Compound & Symmetry & Theory & Result \\
\hline
IrRh$_{2}$Fe$_{2}$Y$_{2}$B$_{4}$ & Fmmm & r²SCAN & states at Fermi level with spin-orbit coupling 0.36 per eV per atom; cohesive energy with spin-orbit coupling 5.97 eV/atom \\
NaPb2MnCl8 & P2/m & r2SCAN+U+rVV10 & states at Fermi level with spin-orbit coupling 0.20 per eV per atom \\
Al$_{3}$WSc$_{2}$ & P6$_{3}$/mmc & r²SCAN & states at Fermi level with spin-orbit coupling 0.50 per eV per atom; cohesive energy with spin-orbit coupling 4.74 eV/atom \\
LaCuAu4In2 & R-3m & r²SCAN & states at Fermi level with spin-orbit coupling 0.36 per eV per atom \\
Au$_{2}$Ge$_{3}$ & P6$_{3}$/mmc & r²SCAN & states at Fermi level with spin-orbit coupling 0.37 per eV per atom \\
GaBa$_{4}$Sb$_{4}$ & P4$_{2}$/nmc & r2SCAN+rVV10 & states at Fermi level with spin-orbit coupling 0.50 per eV per atom \\
Hf2CuZn3 & Pmm2 & r²SCAN & states at Fermi level with spin-orbit coupling 0.68 per eV per atom; cohesive energy with spin-orbit coupling 3.62 eV/atom \\
Pt$_{4}$NbHf & C2/m & r²SCAN & states at Fermi level with spin-orbit coupling 0.31 per eV per atom; cohesive energy with spin-orbit coupling 6.41 eV/atom \\
La6Bi2AsSe3 & C2/m & r2SCAN+rVV10 & states at Fermi level with spin-orbit coupling 0.41 per eV per atom \\
CuIr$_{2}$Ni & P4mm & r²SCAN & states at Fermi level with spin-orbit coupling 0.95 per eV per atom; cohesive energy with spin-orbit coupling 5.25 eV/atom \\
PdAu4Zn & C2/m & r²SCAN & states at Fermi level with spin-orbit coupling 0.32 per eV per atom \\
IrOs$_{2}$Nb & P4/mmm & r²SCAN & states at Fermi level with spin-orbit coupling 0.78 per eV per atom; cohesive energy with spin-orbit coupling 7.39 eV/atom \\
Bi$_{3}$Y$_{6}$SbTe$_{2}$ & C2/m & r2SCAN+rVV10 & states at Fermi level with spin-orbit coupling 0.31 per eV per atom \\
Ga$_{2}$CuPt$_{4}$Mn & P4/mmm & r²SCAN & states at Fermi level with spin-orbit coupling 0.31 per eV per atom \\
ordered LaSb$_{0.25}$As$_{0.75}$ & Pmmm & r2SCAN+rVV10 & states at Fermi level with spin-orbit coupling 0.05 per eV per atom \\
ZnIr$_{4}$La & P-6m2 & r²SCAN & states at Fermi level with spin-orbit coupling 0.77 per eV per atom; cohesive energy with spin-orbit coupling 5.65 eV/atom \\